Simulation summary

magnesium aluminium oxide spinel, Agᵢ defect by r2SCAN with HSE06 band edges (remark: a lower state may be missing; a further charge may be stable) → lowest stable charge -1 e